## MnRhPtIn (space group F-43m)
r2SCAN results
net magnetic moment μ: 1.25 μ_B/atom

## Fe2CoPtNi2 (space group P4mm), -0.8% biaxial strain in the (110) plane
optB88-vdW results
net magnetic moment μ: 1.43 μ_B/atom

## osmium aluminum indium oxide (Os2AlInO8) (space group No. 2)
HSE06 results
net magnetic moment μ: 0.17 μ_B/atom

## NiC2N2SeS (space group No. 8), [010] axis strained uniaxially by +3%
HISS results
net magnetic moment μ: 0.29 μ_B/atom

## γ′-tetracobalt nitride, -3% isotropic strain within the (111) plane
r2SCAN+SOC results
net magnetic moment μ: 1.33 μ_B/atom

## MnCd3Se4 (space group P-42m)
AM05 results
net magnetic moment μ: 0.00 μ_B/atom

## MnSeF (space group No. 156)
LDA results
net magnetic moment μ: 1.33 μ_B/atom

## intermetallic MnPtCu2 (space group No. 139), [110] axis strained uniaxially by +3%
HSE06 results
net magnetic moment μ: 1.14 μ_B/atom

## intermetallic MnGa4 (space group No. 229), (001) plane strained biaxially by +2%, remaining dimensions unchanged
LDA results
net magnetic moment μ: 0.00 μ_B/atom

## intermetallic NiCu (space group No. 166)
AM05 results
net magnetic moment μ: 0.19 μ_B/atom

## calcium iron lead oxide (Ca3Fe2PbO9) (space group No. 164), cell parameters taken from Ba3Fe2PbO9
HSE12s results
net magnetic moment μ: 0.53 μ_B/atom

## HgMn3STe3 (space group Amm2), on the lattice of HgZn3STe3
PBEsol results
net magnetic moment μ: 1.77 μ_B/atom